| formula | space group | case | functional | calculated direct gap Eg,dir [eV] |
|---|---|---|---|---|
| Ca2NCl | P-3m1 | (11-20) surface, 3.6 Å film | HSE06@PBE | 1.762 |